DFT results

crystal & case & method & remark & result \\
\hline
amorphous In-Zn-O with In:Zn = 2:1 & In atom (bonded to 6 O; 4.00 Å from the defect) at an O vacancy (charge +2; the missing O was bonded to 3 In; nearest metals In at 2.0 Å, In at 2.5 Å, In at 3.4 Å, In at 3.5 Å and In at 3.7 Å) & LAK on r2SCAN geometries & such values missed their lab check, which had only other elements; a learned potential made the glass; the sign means little, as η is near 1 & indium-115 quadrupolar coupling C_Q 171 MHz \\
amorphous In-Ga-Zn oxide (In:Ga:Zn = 2:1:3) & In atom (bonded to 6 O; 3.88 Å from the defect) at an O vacancy with one H 2.6 Å away (charge -1; as H on metal; the missing O was bonded to 3 In and 1 Zn; the metals nearest to the vacant site are In at 1.8 Å, Zn at 2.3 Å, In at 2.3 Å, In at 2.6 Å and Zn at 2.8 Å) & LAK on r2SCAN geometries & such values missed their lab check, which had only other elements; a learned potential made the glass; it may ionize in a larger cell; metals trap two of the electrons, and in HSE06 such forms are almost never as stable as charge +1 & indium-115 quadrupolar coupling C_Q 226 MHz \\
amorphous multicomponent oxide with In, Ga and Zn cations in a mole ratio of 2:3:1 & In atom (bonded to 5 O; 2.76 Å from the defect) at an O vacancy with one H 2.5 Å away (charge -1; as H on metal; the missing O was bonded to 2 In, 1 Ga and 1 Zn; the metals nearest to the vacant site are In at 1.6 Å, Ga at 1.7 Å, Zn at 2.3 Å, In at 2.6 Å and In at 3.5 Å) & HSE06 on r2SCAN geometries & such values missed their lab check, which had only other elements; a learned potential made the glass; metals trap two of the electrons, and in HSE06 such forms are almost never as stable as charge +1 & indium-115 quadrupolar coupling C_Q 283 MHz \\
amorphous In-Zn-O with In:Zn = 1:5 & In atom (bonded to 5 O; 3.20 Å from the defect) at an O vacancy with one H 2.6 Å away (charge +1; as H on metal; the missing O was bonded to 1 In and 3 Zn; the metals nearest to the vacant site are Zn at 2.4 Å, Zn at 2.6 Å, Zn at 2.7 Å, In at 2.9 Å and Zn at 3.1 Å) & DFT (r2SCAN) & such values missed their lab check, which had only other elements; a learned potential made the glass; includes a lasting rearrangement of the glass & indium-115 quadrupolar coupling C_Q -196 MHz; quadrupole asymmetry parameter η 0.43 \\
amorphous multicomponent oxide with In, Ga and Zn cations in a mole ratio of 1:3:6 & In atom (bonded to 4 O; to 5 O without the defect; 3.82 Å from the defect) at an O vacancy with one H 2.9 Å away (charge -1; as H on metal; the missing O was bonded to 1 Ga and 2 Zn; the metals nearest to the vacant site are Ga at 1.5 Å, Zn at 1.7 Å, Zn at 1.8 Å, Zn at 2.7 Å and Ga at 3.3 Å) & DFT (r2SCAN) & such values missed their lab check, which had only other elements; a learned potential made the glass; metals trap two of the electrons, and in HSE06 such forms are almost never as stable as charge +1 & indium-115 quadrupolar coupling C_Q -282 MHz; quadrupole asymmetry parameter η 0.74 \\
amorphous In-Zn-O with In:Zn = 1:2 & In atom (bonded to 5 O; to 6 O without the defect; 3.77 Å from the defect) at interstitial H (charge -1; as a hydroxyl; nearest metals Zn at 2.2 Å, Zn at 2.4 Å, Zn at 2.5 Å, In at 2.7 Å and In at 2.7 Å) & LAK on r2SCAN geometries & such values missed their lab check, which had only other elements; a learned potential made the glass; metals trap two of the electrons, and in HSE06 such forms are almost never as stable as charge +1; includes a lasting rearrangement of the glass & indium-115 quadrupolar coupling C_Q 196 MHz \\
amorphous In-Ga-O with In:Ga = 1:1 & In atom (bonded to 5 O; 3.10 Å from the defect) at an O vacancy holding one H (charge -1; as H on metal; the missing O was bonded to 3 In and 1 Ga; nearest metals Ga at 1.9 Å, In at 2.4 Å, In at 2.6 Å, In at 2.7 Å and In at 3.1 Å) & HSE06 on r2SCAN geometries & such values missed their lab check, which had only other elements; a learned potential made the glass; it may ionize in a larger cell; metals trap two of the electrons, and in HSE06 such forms are almost never as stable as charge +1; includes a lasting rearrangement of the glass & indium-115 quadrupolar coupling C_Q 303 MHz \\
amorphous In-Ga-O with In:Ga = 2:1 & In atom (bonded to 5 O; 3.76 Å from the defect) at an O vacancy holding one H (charge +1; as H on metal; the missing O was bonded to 2 In and 1 Ga; nearest metals Ga at 2.0 Å, In at 2.1 Å, In at 2.2 Å, In at 3.4 Å and In at 3.6 Å) & LAK on r2SCAN geometries & such values missed their lab check, which had only other elements; a learned potential made the glass; includes a lasting rearrangement of the glass & indium-115 quadrupolar coupling C_Q -163 MHz \\
amorphous In-Zn-O with In:Zn = 5:1 & In atom (bonded to 6 O at 2.08 to 2.29 Å), defect-free, quenched sample 6 & DFT (r2SCAN) & such values missed their lab check, which had only other elements; a learned potential made the glass & indium-115 quadrupolar coupling C_Q -231 MHz; quadrupole asymmetry parameter η 0.48 \\
amorphous multicomponent oxide with In, Ga and Zn cations in a mole ratio of 10:1:1 & In atom (bonded to 5 O; 3.40 Å from the defect) at an O vacancy with one H 2.3 Å away (charge -1; as H on metal; the missing O was bonded to 3 In; the metals nearest to the vacant site are In at 1.5 Å, In at 1.9 Å, In at 2.3 Å, In at 3.1 Å and In at 3.5 Å) & LAK on r2SCAN geometries & such values missed their lab check, which had only other elements; a learned potential made the glass; it may ionize in a larger cell; metals trap two of the electrons, and in HSE06 such forms are almost never as stable as charge +1 & indium-115 quadrupolar coupling C_Q 134 MHz \\
amorphous multicomponent oxide with In, Ga and Zn cations in a mole ratio of 4:1:1 & In atom (bonded to 5 O at 2.12 to 2.22 Å), defect-free, quenched sample 7 & DFT (r2SCAN) & such values missed their lab check, which had only other elements; a learned potential made the glass & indium-115 quadrupolar coupling C_Q 121 MHz; quadrupole asymmetry parameter η 0.73 \\
amorphous multicomponent oxide with In, Ga and Zn cations in a mole ratio of 2:1:2 & In atom (bonded to 4 O; to 5 O without the defect; 2.61 Å from the defect) at an O vacancy (charge +2; the missing O was bonded to 1 In, 1 Ga and 1 Zn; nearest metals Ga at 1.9 Å, Zn at 2.0 Å, In at 2.6 Å, Ga at 3.3 Å and Ga at 3.3 Å) & HSE06 on r2SCAN geometries & such values missed their lab check, which had only other elements; a learned potential made the glass; includes a lasting rearrangement of the glass & indium-115 quadrupolar coupling C_Q 285 MHz \\
amorphous In$_{2}$O$_{3}$ & In atom (with a share of the trapped electrons; neighbours O at 2.21, 2.23, 2.26, 2.26 and 2.53 Å; nearest metal In at 3.12 Å; 1.76 Å from the defect) at an O vacancy (charge 0; the missing O was bonded to 4 In; nearest metals In at 1.8 Å, In at 1.9 Å, In at 2.2 Å, In at 2.9 Å and In at 3.5 Å) & LAK on r2SCAN geometries & such values missed their lab check, which had only other elements; a learned potential made the glass; it may ionize in a larger cell & indium-115 quadrupolar coupling C_Q 145 MHz; quadrupole asymmetry parameter η 0.48 \\
amorphous multicomponent oxide with In, Ga and Zn cations in a mole ratio of 3:2:1 & In atom (with a share of the trapped electrons; neighbours O at 2.15, 2.31, 2.32, 2.51, 2.55 and 2.65 Å; nearest metal In at 2.95 Å; 2.65 Å from the defect) at interstitial H (charge -1; as a hydroxyl; nearest metals Ga at 2.4 Å, Ga at 2.5 Å, Zn at 2.5 Å, In at 2.7 Å and In at 2.7 Å) & LAK on r2SCAN geometries & such values missed their lab check, which had only other elements; a learned potential made the glass; it may ionize in a larger cell; metals trap two of the electrons, and in HSE06 such forms are almost never as stable as charge +1 & indium-115 quadrupolar coupling C_Q 244 MHz; quadrupole asymmetry parameter η 0.73 \\
amorphous multicomponent oxide with In, Ga and Zn cations in a mole ratio of 1:1:2 & In atom (bonded to 5 O at 2.04 to 2.25 Å), defect-free, quenched sample 8 & DFT (r2SCAN) & such values missed their lab check, which had only other elements; a learned potential made the glass & indium-115 quadrupolar coupling C_Q 146 MHz; quadrupole asymmetry parameter η 0.33 \\
amorphous In-Ga-O with In:Ga = 1:2 & In atom (with a share of the trapped electrons; neighbours O at 2.13, 2.27, 2.31, 2.46 and 2.53 Å; nearest metal Ga at 2.64 Å; 1.68 Å from the defect) at an O vacancy (charge 0; the missing O was bonded to 2 In and 1 Ga; nearest metals Ga at 1.6 Å, In at 1.7 Å, In at 2.7 Å, In at 2.9 Å and Ga at 3.4 Å) & DFT (r2SCAN) & such values missed their lab check, which had only other elements; a learned potential made the glass & indium-115 quadrupolar coupling C_Q -386 MHz; quadrupole asymmetry parameter η 0.55 \\